{"compound": "amorphous-phase ZnSnO₃", "system": "reaction Zn-O + NH3 → Zn-NH2 + H-O of one molecule with one Zn-O bond, at a single typical bond 2.1 Å long, where the attacked zinc has 6 Zn–O bonds and the leaving oxygen has 3 O–Zn and 1 O–Sn bonds, the reacting one at 89°, 107° and 148° to the others", "method": "r2SCAN+rVV10", "remark": "this method missed its lab check on reaction energies; a learned potential made the glass; other bonds change too; the search is unsure in glasses with a metal; the energy may include a settling of the glass", "energy of the product minus that of the free molecule plus the empty glass [eV]": 1.42}
{"compound": "elemental ruthenium", "space_group": "No. 194", "system": "ordered alloy with magnesium at a site fraction x = 1/16 on the ruthenium sublattice, neutral Ru₁₅Mg supercell, space group P6̄m2, uniaxial tension along [0001], all other stress components relaxed", "method": "DFT-r2SCAN", "remark": "run without spin, though a magnetic state lies lower at the highest stress", "lateral strain in the [21̄1̄0] direction at 1% elongation [%]": -0.2, "lateral strain in the [21̄1̄0] direction at 2.5% elongation [%]": -0.6, "lateral strain in the [21̄1̄0] direction at 5% elongation [%]": -1.1, "lateral strain in the [21̄1̄0] direction at 7.5% elongation [%]": -1.5, "lateral strain in the [21̄1̄0] direction at 10% elongation [%]": -1.9, "lateral strain in the [21̄1̄0] direction at 12.5% elongation [%]": -2.4}
{"compound": "monoclinic hafnium(IV) oxide", "system": "Si_Hf-Liᵢ, lowest-energy structure taken separately for each charge", "method": "DD-r2SCAN", "remark": "not checked against measurements", "minimum eigenvalue of the elastic dipole tensor P(q = -1), electron chemical potential at the VBM (positive for a defect that expands the host) [eV]": 7.7, "intermediate principal component of the defect elastic dipole in charge state -1, Fermi energy at the valence-band maximum, positive for a defect that expands the host [eV]": 10.5, "maximum eigenvalue of the elastic dipole tensor Pij for q = -1 and EF = E_VBM (positive = expansive) [eV]": 23.2}
{"compound": "amorphous oxide with a metal composition of In:Ga:Zn = 2:1:2", "system": "In atom (bonded to 4 O; to 5 O without the defect; 2.61 Å from the defect) at interstitial H (charge +1; as a hydroxyl; nearest metals In at 2.6 Å, In at 2.7 Å, Ga at 2.7 Å, In at 2.8 Å and In at 3.0 Å)", "method": "DFT-r2SCAN", "remark": "not checked against measurements; a learned potential made the glass; without the cell's charged background, about 0.2 eV higher per unit of positive charge; with the core hole its sign may differ", "initial-state In 1s core-level binding energy shift relative to the In average in the defect-free film [eV]": 0.15, "initial-state In 1s core-level binding energy shift relative to the same atom in the defect-free structure [eV]": 0.34}
{"compound": "amorphous InGaZnO₄ with a surface OH density of 6.9 nm⁻²", "system": "band of the Hf-O stretch of OH bonded to Ga and Hf (one mode per cell) at the reacting site after the step O-H* + HfCl4 → O-HfCl3* + HCl, cell area 1.2 nm²", "method": "rev-vdW-DF2", "remark": "such values missed their lab check in r2SCAN+rVV10; one small patch, and a learned potential made the glass; the product may have lower forms", "harmonic normal-mode frequency [1/cm]": 443}
{"compound": "Ga₂O₃ with an amorphous structure", "system": "Ga atom (bonded to 4 O; 3.27 Å from the defect) at an O vacancy holding one H (charge +1; as H on metal; the missing O was bonded to 3 Ga; nearest metals Ga at 1.6 Å, Ga at 2.8 Å, Ga at 3.0 Å, Ga at 3.1 Å and Ga at 3.3 Å)", "method": "DFT-r2SCAN", "remark": "such values missed their lab check; a learned potential made the glass", "NQCC C_Q for Ga-71 [MHz]": 13.1, "asymmetry parameter of the nuclear quadrupole interaction": 0.56}
{"compound": "diamond cubic Si", "space_group": "Fd-3m", "system": "Au on Si's site next to interstitial Cr, charge 0, spin 3/2, about C3v symmetry, nucleus: Cr with 9 Si at 2.51 to 2.75 Å and 1 Au at 2.61 Å, part of the defect and with the most spin", "method": "DD-PBE0 on HSE06 geometries", "remark": "may be spin-contaminated; sensitive to the k-mesh", "spin-up minus spin-down electron count in the atom's Voronoi cell [electrons]": 3.288}
{"compound": "amorphous SiO₂ with a surface OH density of 4.1 nm⁻²", "system": "band of the symmetric Si-C stretch of CH3 bonded to Si (one mode per cell) at the reacting site before the step O-H* + O-SiMe2(NMe2)* → (O)2SiMe2* + HNMe2 (earlier: SiMe2(NMe2)2 binds at O-H and loses NMe2 as HNMe2), cell area 1.5 nm²", "method": "rev-vdW-DF2", "remark": "such values missed their lab check in r2SCAN+rVV10; one small patch, and a learned potential made the glass; less sure, as it couples to atoms that were held", "harmonic normal-mode frequency [1/cm]": 697}